Computed values

LC-ωPBE-D3(BJ)/SMD//B3LYP-D4 run on Ti–O bond scission in Ti(OH)3-OTi(OH)3, a molecular model of TiO2, via acidic hydrolysis with H3O⁺ in water, cluster-continuum, 1 added explicit waters, etchant at 1 M, hydrolysis path (remark: this method missed its lab check; the metal has fewer neighbors than in many solids, so may react far more easily than its film; the metal may hold too few waters; with so few waters the barrier may be far off; ωB97M-V's barriers on metals are below measured ones; forms with a further bridge, which can be much lower, were left out) finished: Gibbs free energy of activation ΔG‡ at 25 °C for the greatest climb from the reactants or any previously reached minimum = 44.6 kJ/mol, log10 of the Eyring rate constant per bond (s⁻¹) at 25 °C and 1 M etchant = 5.0
ωB97M-V/C-PCM//B3LYP-D4 run on the aqueous oxidation of the Ge-Si bond of Ge(SiH3)2(OH)-SiH3 (a cluster model of SiGe) by H2O2, 3 further explicit waters, etchant at 1 mol/L, an alternative to the lowest path found, multistep oxidation (remark: this method missed its lab check; rough, as a constrained structure stands in for a saddle; ωB97M-V's barriers for Ge and SiGe are far above those from measured etch rates) finished: Gibbs free energy of activation ΔG‡ at 25 °C for the greatest climb from the reactants or any previously reached minimum = 82.4 kJ/mol